First-principles data

Sc$_4$SbTe$_3$ (Cmmm) by a calculation of the electrons' pair interaction (RPA screening on LDA's bands) → screened Coulomb interaction parameter μ 0.29